Relaxed structures from a DFT study of these cases:
- interstitial Cl in W5Si3 (I4/mcm)
- off-center Cl on Si's site in W5Si3 (I4/mcm)
- off-center Cl on W's site in W5Si3 (I4/mcm)
- Cl at a vacancy of W near W on Si's site in W5Si3 (I4/mcm)

They can include metastable forms and reference structures, such as a clean host or a free molecule. Learned potentials proposed many of the starting structures, and made any amorphous part.

A periodic cell (ClSi71W120), relaxed in r2SCAN:
192
Lattice="9.6167 9.6167 0 9.6167 -9.6167 0 0 9.6167 -14.8322" pbc="T T T"
W 8.884 2.155 -14.814
W 6.957 4.086 -14.828
W 5.53 6.959 -14.823
W 15.13 6.959 -14.812
Si 3.182 7.995 -14.815
W 7.464 8.89 -14.799
W 2.147 10.34 -14.815
W 11.772 10.338 -14.819
W 4.089 12.284 -14.795
W 13.706 12.276 -14.827
W 12.287 15.135 -14.807
W 10.317 17.092 -14.818
W 6.925 13.684 -14.657
Si 7.981 16.038 -14.554
Si 9.605 -0.002 -13.593
Si 4.81 4.807 -13.592
W 9.623 4.807 -13.602
Si 14.404 4.816 -13.57
W 4.824 9.632 -13.6
Si 9.621 9.617 -13.593
W 14.428 9.616 -13.595
W 9.649 14.394 -13.575
W 7.463 0.72 -12.361
Si 12.814 1.617 -12.371
W 10.347 2.15 -12.359
W 5.536 2.654 -12.361
Si 8.006 3.191 -12.363
W 12.27 4.084 -12.354
W 6.963 5.531 -12.368
Si 11.237 6.423 -12.378
W 4.079 6.962 -12.36
W 8.893 7.461 -12.362
Si 6.423 8 -12.364
W 2.151 8.887 -12.359
W 11.77 8.889 -12.358
Si 12.812 11.227 -12.363
Si 8.002 12.801 -12.368
W 16.563 5.55 -12.269
Si 1.615 6.416 -12.35
W 13.703 6.969 -12.347
W 18.517 7.474 -12.324
Si 16.044 8.009 -12.345
W 7.463 10.34 -12.348
W 10.349 11.764 -12.324
W 5.54 12.269 -12.32
W 12.282 13.691 -12.342
Si 9.622 0.005 -11.12
Si 4.815 4.808 -11.129
W 9.621 4.809 -11.133
Si 14.413 4.805 -11.105
W 4.802 9.613 -11.127
Si 9.619 9.615 -11.124
W 14.424 9.616 -11.122
W 9.61 14.418 -11.112
W 10.354 -2.152 -9.87
W 7.468 -0.724 -9.881
W 11.774 0.722 -9.893
Si 6.422 1.606 -9.892
W 8.891 2.149 -9.902
W 4.082 2.655 -9.901
W 13.699 2.655 -9.875
Si 11.232 3.191 -9.891
W 6.965 4.069 -9.902
W 16.581 4.069 -9.874
W 2.655 5.536 -9.889
W 12.272 5.536 -9.887
Si 8.004 6.425 -9.91
Si 17.621 6.425 -9.867
W 5.533 6.963 -9.907
W 15.15 6.963 -9.869
W 10.354 7.464 -9.906
Si 3.196 8.001 -9.881
Si 12.813 8.001 -9.895
W 7.468 8.892 -9.896
W 11.774 10.339 -9.883
Si 6.422 11.223 -9.885
W 8.891 11.765 -9.874
Si 11.232 12.807 -9.886
Si 9.619 -0.002 -8.652
Si 4.797 4.805 -8.671
W 9.61 4.801 -8.664
W 4.808 9.616 -8.654
Si 9.622 9.622 -8.657
Si 14.432 4.808 -8.647
W 14.419 9.613 -8.649
W 9.621 14.426 -8.643
W 10.349 2.147 -7.452
W 5.54 2.652 -7.456
W 6.947 5.55 -7.507
W 8.9 7.474 -7.452
Si 11.237 -3.193 -7.398
W 8.893 -2.156 -7.415
Si 6.423 -1.617 -7.412
W 11.77 -0.728 -7.418
W 7.463 0.723 -7.428
Si 3.198 1.617 -7.405
Si 12.812 1.61 -7.414
W 15.152 2.654 -7.415
Si 8.002 3.185 -7.409
W 2.653 4.084 -7.423
W 12.282 4.075 -7.435
W 16.58 5.531 -7.409
Si 11.231 6.416 -7.427
W 4.086 6.969 -7.43
W 13.695 6.962 -7.417
Si 6.427 8.009 -7.432
W 11.768 8.887 -7.417
W 7.463 10.336 -7.415
W 10.347 11.767 -7.417
Si 8.006 12.808 -7.413
W 9.623 -4.81 -6.175
W 4.824 0.015 -6.176
Si 9.621 0.001 -6.183
W 14.428 -0.001 -6.182
Si 4.787 4.816 -6.207
W 9.649 4.777 -6.201
Si 14.426 4.807 -6.185
Si 9.605 9.615 -6.183
Si 7.981 6.421 -5.222
W 6.925 4.068 -5.12
W 7.464 -0.726 -4.977
W 11.772 0.721 -4.957
W 4.089 2.668 -4.981
W 12.287 5.518 -4.969
W 5.513 6.959 -4.965
W 15.146 6.959 -4.953
W 10.317 7.475 -4.958
Si 12.799 7.995 -4.961
W 11.764 10.34 -4.961
W 8.884 11.772 -4.962
Si 8.004 -3.194 -4.942
W 10.349 -2.156 -4.944
Si 12.805 -1.618 -4.919
Si 16.044 1.608 -4.94
W 8.912 2.129 -4.919
W 13.706 2.659 -4.949
Si 1.613 3.186 -4.928
Si 11.239 3.179 -4.939
W 16.574 4.086 -4.948
W 2.67 5.51 -4.926
W 7.46 8.861 -4.908
Si 6.438 1.626 -4.846
W 9.612 -4.808 -3.708
W 4.795 -0.011 -3.71
Si 9.626 -0.025 -3.713
W 14.411 0.018 -3.711
Si 4.908 4.828 -3.704
W 9.669 4.837 -3.74
Si 14.421 4.812 -3.711
Si 9.622 9.65 -3.716
W 6.955 -4.099 -2.472
Si 11.249 -3.197 -2.472
W 13.753 -2.676 -2.472
W 8.877 -2.16 -2.472
Si 6.42 -1.634 -2.472
Si 16.03 -1.576 -2.472
W 11.768 -0.728 -2.472
W 7.465 0.648 -2.472
W 17.087 0.776 -2.472
Si 3.135 1.595 -2.472
Si 12.798 1.621 -2.472
W 10.347 2.121 -2.472
W 0.709 2.176 -2.472
W 5.364 2.623 -2.472
W 15.135 2.67 -2.472
W 7.861 3.158 -2.472
Si 17.611 3.205 -2.472
W 2.672 4.078 -2.472
W 12.27 4.1 -2.472
Cl 7.706 5.566 -2.472
Si 11.27 6.436 -2.472
W 13.717 6.956 -2.472
W 8.968 7.564 -2.472
W 11.749 8.89 -2.472
W 9.612 -4.808 -1.236
W 4.795 -0.011 -1.234
Si 9.626 -0.025 -1.231
W 14.411 0.018 -1.233
Si 4.908 4.828 -1.241
W 9.669 4.837 -1.204
Si 14.421 4.812 -1.233
Si 9.622 9.65 -1.228
Si 6.438 1.626 -0.098
Si 11.23 -6.431 -0.016
W 12.286 -4.107 -0.018
Si 8.004 -3.194 -0.002
W 10.349 -2.156 0
Si 12.805 -1.618 -0.025
W 17.077 -0.756 -0.036
Si 16.044 1.608 -0.004
W 8.912 2.129 -0.025
Si 11.239 3.179 -0.005

A periodic cell (ClSi71W120), relaxed in r2SCAN:
192
Lattice="9.6167 9.6167 0 9.6167 -9.6167 0 0 9.6167 -14.8322" pbc="T T T"
W 8.886 2.149 -14.817
W 6.962 4.087 -14.825
W 5.535 6.962 -14.828
W 10.348 7.453 -14.82
W 7.468 8.914 -14.795
W 2.138 10.342 -14.818
W 11.785 10.346 -14.824
W 6.965 13.764 -14.767
W 12.285 15.157 -14.827
W 10.35 17.09 -14.819
W 4.062 12.286 -14.722
Si 6.442 11.283 -14.547
Si 9.613 0 -13.591
Si 4.81 4.815 -13.595
W 9.618 4.808 -13.596
Si 14.42 4.825 -13.58
W 4.791 9.59 -13.58
Si 9.631 9.616 -13.586
W 14.425 9.613 -13.598
W 9.628 14.431 -13.598
W 7.462 0.725 -12.361
Si 12.81 1.617 -12.367
W 10.34 2.155 -12.353
W 5.531 2.658 -12.365
Si 8 3.196 -12.359
W 6.962 5.539 -12.361
Si 1.615 6.424 -12.354
Si 11.237 6.415 -12.375
W 4.078 6.959 -12.35
W 13.699 6.962 -12.351
W 8.896 7.467 -12.356
W 18.509 7.466 -12.357
Si 6.425 8 -12.352
Si 16.039 8.005 -12.37
W 11.772 8.885 -12.354
Si 12.813 11.229 -12.362
Si 8.005 12.806 -12.372
W 12.273 13.699 -12.361
W 12.273 4.076 -12.34
W 16.584 5.551 -12.323
W 2.147 8.894 -12.346
W 7.479 10.33 -12.317
W 10.351 11.771 -12.337
W 5.534 12.29 -12.288
Si 9.616 0.001 -11.126
Si 4.81 4.809 -11.13
W 9.619 4.813 -11.124
Si 14.422 4.821 -11.108
W 4.805 9.618 -11.117
Si 9.628 9.612 -11.115
W 14.426 9.616 -11.129
W 9.61 14.419 -11.125
W 10.345 -2.154 -9.89
W 7.467 -0.732 -9.905
W 11.771 0.726 -9.887
Si 6.424 1.614 -9.903
W 8.893 2.152 -9.897
W 4.073 2.657 -9.903
W 13.69 2.657 -9.873
Si 11.228 3.195 -9.886
W 6.962 4.083 -9.902
W 16.579 4.083 -9.874
W 2.655 5.534 -9.897
W 12.272 5.534 -9.879
Si 8.005 6.424 -9.889
Si 17.622 6.424 -9.887
W 5.536 6.964 -9.894
W 15.153 6.964 -9.882
W 10.345 7.462 -9.886
Si 3.194 8.001 -9.883
Si 12.81 8.001 -9.894
W 7.467 8.884 -9.872
W 11.771 10.343 -9.889
Si 6.424 11.23 -9.873
W 8.893 11.768 -9.879
Si 11.228 12.812 -9.891
Si 9.628 -0.004 -8.661
Si 4.805 4.821 -8.668
W 9.61 4.802 -8.651
Si 9.616 9.618 -8.65
W 14.422 9.618 -8.659
W 9.619 14.43 -8.653
Si 14.427 4.809 -8.646
W 4.809 9.616 -8.647
W 7.479 0.714 -7.459
W 5.534 2.674 -7.488
W 6.967 5.551 -7.453
W 8.896 -2.15 -7.42
W 11.772 -0.731 -7.423
Si 3.193 1.617 -7.409
Si 12.813 1.612 -7.415
W 10.351 2.155 -7.439
W 15.147 2.658 -7.412
Si 8.005 3.189 -7.404
Si 17.617 3.196 -7.418
W 2.656 4.076 -7.436
W 12.273 4.082 -7.415
W 16.578 5.539 -7.415
Si 1.621 6.415 -7.402
Si 11.231 6.424 -7.423
W 4.082 6.962 -7.425
W 13.695 6.959 -7.426
W 8.892 7.466 -7.42
Si 6.422 8.005 -7.406
Si 16.041 8 -7.424
W 11.764 8.894 -7.43
W 7.462 10.342 -7.416
W 10.34 11.772 -7.423
W 9.618 -4.809 -6.18
W 4.791 -0.027 -6.196
Si 9.631 0 -6.191
W 14.425 -0.004 -6.178
Si 4.803 4.825 -6.196
W 9.628 4.815 -6.178
Si 14.427 4.815 -6.181
Si 9.613 9.617 -6.185
Si 6.442 1.666 -5.23
W 4.062 2.669 -5.055
W 10.348 -2.164 -4.957
W 7.468 -0.702 -4.981
W 11.785 0.73 -4.952
W 6.965 4.148 -5.01
W 16.579 4.087 -4.952
W 10.35 7.474 -4.958
W 11.755 10.342 -4.958
W 8.886 11.766 -4.96
Si 8.004 -3.188 -4.942
Si 12.809 -1.621 -4.924
Si 16.037 1.618 -4.945
W 8.9 2.135 -4.937
W 13.703 2.664 -4.944
Si 1.607 3.19 -4.938
Si 11.229 3.197 -4.937
W 2.68 5.512 -4.931
W 12.285 5.54 -4.949
Si 8.009 6.45 -4.938
W 5.518 6.958 -4.937
W 15.152 6.962 -4.948
Si 12.815 8.014 -4.911
W 7.462 8.898 -4.941
W 9.616 -4.818 -3.707
W 4.852 0.026 -3.731
Si 9.669 -0.04 -3.727
W 14.428 0.012 -3.709
Si 4.856 4.708 -3.698
W 9.617 4.826 -3.707
Si 14.431 4.813 -3.707
Si 9.615 9.622 -3.711
W 6.975 -4.111 -2.472
Si 11.256 -3.219 -2.472
W 13.703 -2.685 -2.472
W 8.914 -2.173 -2.472
Si 6.418 -1.678 -2.472
Si 16.029 -1.599 -2.472
W 11.792 -0.738 -2.472
W 7.599 0.499 -2.472
W 17.088 0.728 -2.472
Si 3.152 1.619 -2.472
Si 12.805 1.62 -2.472
Cl 5.823 2.043 -2.472
W 10.335 2.133 -2.472
W 0.685 2.156 -2.472
W 15.142 2.659 -2.472
W 7.879 3.14 -2.472
Si 17.607 3.189 -2.472
W 2.69 4.042 -2.472
W 12.273 4.095 -2.472
W 6.939 5.602 -2.472
Si 11.24 6.43 -2.472
W 13.703 6.968 -2.472
W 8.914 7.482 -2.472
W 11.763 8.904 -2.472
W 9.616 -4.818 -1.237
W 4.852 0.026 -1.213
Si 9.669 -0.04 -1.217
W 14.428 0.012 -1.235
Si 4.856 4.708 -1.246
W 9.617 4.826 -1.237
Si 14.431 4.813 -1.237
Si 9.615 9.622 -1.233
Si 11.224 -6.427 -0.006
W 12.296 -4.105 -0.013
Si 8.004 -3.188 -0.002
W 15.134 -2.659 -0.008
Si 3.198 -1.603 -0.033
Si 12.809 -1.621 -0.02
W 17.079 -0.719 -0.003
Si 16.037 1.618 0.001
W 8.9 2.135 -0.007
W 13.703 2.664 0
Si 11.229 3.197 -0.007
Si 8.009 6.45 -0.006
